First-principles data

formula & case & method & remark & thermochemical threshold at 0 K [eV] \\
\hline
gas-phase ion-pair formation e⁻ + ZnH(OEt) → Zn(OEt)⁺ + H⁻ + e⁻ & - & B2GP-PLYP-D3(BJ)//ωB97X-D3(BJ) & not checked against measurements & 11.02 \\
gas-phase dissociative electron attachment e⁻ + InCpCl2 → InCpCl⁻ (rearranged) + Cl & - & ωB97M-V//ωB97X-D3(BJ) & not checked against measurements & 0.61 \\
the gas-phase dissociative ionization e⁻ + C2H5Br → CH2BrCH2⁺ (rearranged) + H + 2 e⁻ & parent molecule: bromoethane & B2GP-PLYP-D3(BJ)//ωB97X-D3(BJ) & this method's mean absolute error is over its lab check's limit & 11.75 \\
gas-phase dissociative ionization e⁻ + BMe2(OAc) → BMe2 + OAc⁺ (rearranged) + 2 e⁻ & - & PBE0-D3(BJ)//ωB97X-D3(BJ) & not checked against measurements & 13.36 \\
gas-phase ion-pair formation e⁻ + MoO2(acac)2 → MoO2(acac)⁺ + acac⁻ + e⁻ & acac: acetylacetonato & PBE0-D3(BJ)//ωB97X-D3(BJ) & not checked against measurements & 7.48 \\
gas-phase dissociative ionization e⁻ + B(NHMe)3 → B(NHMe)2⁺ + NHMe + 2 e⁻ & - & r2SCAN-D4//ωB97X-D3(BJ) & not checked against measurements & 10.20 \\
gas-phase negative ion formation via e⁻ + SF₄Br → SF₃Br + F⁻ & - & PBE0-D3(BJ)//ωB97X-D3(BJ) & not checked against measurements; a species has a lower, rearranged form; the neutral has a lower form & -1.64 \\
electron-induced dipolar dissociation of gaseous HfCl₄(OH₂) into Cl⁻ and HfCl₃(OH₂)⁺ & - & B2GP-PLYP-D3(BJ)//ωB97X-D3(BJ) & not checked against measurements & 7.71 \\